First-principles data

r2SCAN meta-GGA predicts that Mn₂YbAs₂ (P3̄m1) has a computed fundamental gap including spin–orbit effects of 0.00 eV.

r²SCAN+U predicts that CoMg₂Tl₃F₉ (P3̄m1) has a magnitude of the Co spin magnetic moment with spin-orbit coupling of 2.67 Bohr magnetons.

r2SCAN meta-GGA gives VULiO₆ (P1̄) a number of 6d electrons per uranium atom in filled states of 1.6, a U 6d-band center vs. VBM (occupied states) of -3.18 eV, a number of 5f electrons per uranium atom in filled states of 2.6, a U 5f-band center vs. VBM (occupied states) of -1.80 eV, a number of 3d electrons per vanadium atom in filled states of 2.9 and a V 3d-band center vs. VBM (occupied states) of -3.22 eV.

r2SCAN meta-GGA gives Al₄Ga₂PdLa (P4/mmm) a bulk modulus B of 96 GPa.

r²SCAN+U predicts that SnCrZnF₆ (Cc) has an effective mass of electrons at an angle of 20° to [101] of 0.77 m0, an electron effective mass along the b axis of 2.1 m0 and an effective mass of electrons at an angle of 15° to [101̄] of 2.5 m0.

r2SCAN meta-GGA predicts that In₃Ni₂Mg₄ (C2/m) has a second-order elastic constant C44 of 54.8 GPa, a second-order elastic constant C55 of 18.7 GPa, a second-order elastic constant C66 of 39.9 GPa, a second-order elastic constant C15 of -7.3 GPa, a second-order elastic constant C25 of 0.6 GPa and a second-order elastic constant C35 of -6.6 GPa.

r2SCAN meta-GGA predicts that Ba2Sr6PdAu (Fm-3m) has a C_abs/V of a small sphere in water (400–700 nm) of 47 μm²/μm³ and a C_abs/V of a small sphere in water (700–1350 nm) of 9.3 μm²/μm³.

r²SCAN+rVV10 shifted to the HSE06 gap predicts that ZnCeFrTe₃ (Cmcm) has a refractive index n (λ → ∞) of 2.35, an electronic part of the relative permittivity (εel) of 5.54, a n at 589 nm of 2.50, a long-wavelength birefringence of 0.128, a birefringence Δn at 589 nm of 0.170 and a direct optical absorption onset E_onset at 1 μm⁻¹ of 3.24 eV.

r2SCAN meta-GGA predicts that InSc₅ (Amm2) has a zz component of the In electric-field-gradient tensor in its principal axis system of 14.0 ×10²¹ V/m², an indium electric field gradient (EFG) asymmetry parameter of 0.12, a magnitude of the In quadrupole coupling constant of 261 MHz and a highest-frequency In NQR line of 43.4 MHz.

r²SCAN+rVV10 gives Bi₂SbAs (R3m) a ΔEf of 0.0 eV per atom.

r2SCAN meta-GGA predicts that LiSc2MgHg4 (R-3m) has a volume per atom of 20 Å3/atom.

r²SCAN+rVV10 gives PbAc2Br2 (R-3m) an electron effective mass in the ab plane of 0.29 m0 and a conduction-band effective mass along c of 0.97 m0.

r²SCAN + SOC gives Sr(NH₂)₂ (strontium amide) (I4₁/amd) a SOC-corrected r2SCAN band gap of 2.79 eV.

r²SCAN+rVV10 predicts that NiSiSe3 (C2/m) has an electron effective mass along the b axis of 0.40 m0, an electron mass 9° off the ab-plane normal of 0.48 m0 and an electron effective mass at 9° from the a axis of 2.0 m0.

r2SCAN meta-GGA gives ZrInKF₆ (P3̄1c) an average electron effective mass of 0.89 m0.

r²SCAN+rVV10 predicts that PdSe2 (P21/c) has an average electron effective mass of 0.44 m0.

r2SCAN meta-GGA predicts that Au₂AgPd₅ (Pbam) has a D(EF) of 0.70 per eV per atom.

r2SCAN meta-GGA predicts that CoZnSn (P21/m) has a D(EF) of 0.39 per eV per atom.

r2SCAN meta-GGA gives Ti3IrS6 (R-3) a free-carrier plasma energy without interband screening of 2.63 eV, a minimum Drude plasma frequency over polarization directions of 2.21 eV, a lowest plasmon energy of 21.50 eV, a fraction of incident sunlight absorbed by an opaque specimen of 56 %, a daylight transmittance of a 10 nm film of 44 % and a hyperbolic window width of 0.00 eV.

r²SCAN+U predicts that CrAlF₆ (P3̄1c) has a spacing between the uppermost valence band and the next one of like spin of 0.01 eV.

r2SCAN meta-GGA gives AuNa₂RbO₂ (Pnnm) an average QTAIM atomic volume of Rb of 25.8 Å^3, an average QTAIM atomic volume of Na of 9.2 Å^3, an average QTAIM atomic volume of Au of 31.4 Å^3 and an average QTAIM atomic volume of O of 18.6 Å^3.

r²SCAN+U gives Li4MnAlO6 (C2) a D(EF) of 0.39 per eV per atom.

r2SCAN meta-GGA gives MoNb₅Ta₄ (P4/mmm) a free-carrier plasma energy without interband screening of 7.68 eV, a minimum Drude plasma frequency over polarization directions of 6.61 eV, a lowest plasmon energy of 13.87 eV, a quasi-static Q_LSPR (−ε1/ε2) at 633 nm of 0.08, a fraction of incident sunlight absorbed by an opaque specimen of 32 % and a daylight transmittance of a 10 nm film of 25 %.

r²SCAN+rVV10 predicts that Ba8AsP3Br4 (R-3m) has a ΔEf of -1.9 eV per atom.